Computed values

Al2SrBa2As4 (space group No. 12), (010) surface plane, 6.2-Å-thick slab by HSE12s => calculated E_gap 0.54 eV
InAl4As3Sb2 (space group Cm), neutral In-on-As antisite (site 2 of 3), 30-atom cell by HSE => calculated ε(lowest unoccupied) − ε(highest occupied) 0.000 eV
SnPt3S4Se4 (space group Cm), sheet, 1 layer by TASK (remark: doubtful) => CBM depth below vacuum 4.66 eV
W3B2 (space group No. 127), (101) surface plane, 7.0-Å-thick slab by r²SCAN => E_surf 3.48 J m⁻²
In3NiPt2La3 (space group No. 157), neutral Ni self-interstitial, cell size N_atoms = 27 by HSE (remark: doubtful: the average over energy may be far from the value at the Fermi level itself, and can even change the other way) => average DOS within approximately ±0.4 eV of the Fermi level 0.513 states/eV per atom
CdPbSTe (space group No. 160), (11-20) surface plane, 6.3-Å-thick slab by AM05 (remark: doubtful: it includes the strain energy of another functional's geometry) => E_surf 0.24 J m⁻²
L12 MnPt3 (space group Pm-3m), Si substituting for Pt, 1 in 24 by HSE => spin polarisation near the Fermi level 10.72 %, largest local magnetic moment (spin contribution) 4.327 μ_B
MgLa2Sn9 (space group P4/mmm), neutral Mg-on-La antisite, 24-atom cell by r²SCAN => average outward movement of the atoms coordinating the defect site -0.115 Å, max. displacement of host atoms 0.231 Å
LaTa3O9 (space group Pnma), neutral La interstitial, 52-atom cell, from the pure elements by AM05 (remark: doubtful: it includes the strain energy of another functional's geometry) => formation energy -0.35 eV
CuCoIrSi (space group No. 216), neutral vacancy on the Co sublattice, cell size N_atoms = 32 by GGA-PBEsol => average outward movement of the atoms coordinating the defect site -0.057 Å, max. displacement of host atoms 0.108 Å
Mo2W2TaSi10 (space group No. 139), Sn-for-Si substitution (next to 5 Si, 1 Ta and 4 W), 10% Sn doping by HSE => average DOS within approximately ±0.4 eV of the Fermi level 0.152 states/eV per atom
AlZnAgSe3 (space group No. 1) by r²SCAN => V/N 24.0 Å3/atom
ordered W0.5Mo0.5O3 (space group No. 6), 2D sheet, 1L nanosheet by rev-vdW-DF2 (remark: doubtful) => ionization potential (IP) 9.00 eV
MnKF4 (space group No. 14), (010) surface plane, 3.8-Å-thick slab by BEEF-vdW => largest local magnetic moment (spin contribution) 3.627 μ_B
SnLaMg (space group No. 194), Ag-for-Mg substitution, sublattice concentration 1/12 by mBEEF => average DOS within approximately ±0.4 eV of the Fermi level 0.524 states/eV per atom
SrRbSb (space group No. 129), (100) surface plane, 14.0-Å-thick slab by GGA-PBEsol => E_surf 0.39 J m⁻²